HSE gives Al1 Co4 Ga1 Ge1 In1 [No. 25] (remark: doubtful) a maximum phonon frequency at Γ (simulation cell) of 298.1 cm^-1. r2SCAN+D3(BJ) predicts that Ca1 Mg1 O6 Sn2 [No. 146] has a maximum phonon frequency at Γ (simulation cell) of 658.3 cm^-1 and a ΔE$_{mix}$ vs. R$\bar{3}$ CaSnO$_{3}$ and R$\bar{3}$ MgSnO$_{3}$ of 13.51 meV atom⁻¹. HSE predicts that F1 Te1 Y1 [No. 12] has a maximum phonon frequency at Γ (simulation cell) of 406.2 cm^-1. DFT-LDA gives Se1 Te2 Zr3 [No. 155] a maximum phonon frequency at Γ (simulation cell) of 242.2 cm^-1 and a ΔE$_{mix}$ vs. P$\bar{6}$m2 ZrTe and P$\bar{6}$m2 ZrSe of 44.75 meV atom⁻¹.